DFT results

| crystal | space group | method | result |
|---|---|---|---|
| monoclinic EuCl3·6H2O | P2/c | r²SCAN+rVV10 | average Bader volume of Eu 15.0 Å^3; average Bader volume of O 17.3 Å^3; average Bader volume of H 2.1 Å^3; average Bader volume of Cl 32.7 Å^3 |
| monoclinic Zr2TiNi2Pd2As4 | Pm | DFT-r2SCAN | average Bader volume of Zr 13.7 Å^3; average Bader volume of Ti 10.6 Å^3; average Bader volume of Ni 13.0 Å^3; average Bader volume of Pd 17.6 Å^3; average Bader volume of As 20.5 Å^3 |
| monoclinic bismuth manganese tin telluride BiMnSn2Te5 | P2_1 | r²SCAN+rVV10 | average Bader volume of Bi 28.5 Å^3; average Bader volume of Mn 14.5 Å^3; average Bader volume of Sn 28.1 Å^3; average Bader volume of Te 37.2 Å^3 |
| tetragonal Sr5Zn2Sn intermetallic | I4/mcm | DFT-r2SCAN | average Bader volume of Sr 26.0 Å^3; average Bader volume of Zn 43.5 Å^3; average Bader volume of Sn 70.2 Å^3 |
| orthorhombic FrZnCmTe3 | Cmcm | r²SCAN+rVV10 | average Bader volume of Fr 43.9 Å^3; average Bader volume of Zn 16.7 Å^3; ⟨V_Bader⟩(Cm) 21.6 Å^3; average Bader volume of Te 47.1 Å^3 |
| triclinic ZnGaAlTe2Se2 | P1 | r²SCAN+rVV10 | average Bader volume of Zn 15.8 Å^3; average Bader volume of Ga 16.2 Å^3; average Bader volume of Al 7.3 Å^3; average Bader volume of Te 40.6 Å^3; average Bader volume of Se 34.2 Å^3 |
| tetragonal Zr2PdCu2 intermetallic | P4/mbm | DFT-r2SCAN | average Bader volume of Zr 14.2 Å^3; average Bader volume of Pd 22.2 Å^3; average Bader volume of Cu 16.5 Å^3 |
| monoclinic La2AuSn intermetallic | P2_1/m | DFT-r2SCAN | average Bader volume of La 25.5 Å^3; average Bader volume of Au 33.1 Å^3; average Bader volume of Sn 37.6 Å^3 |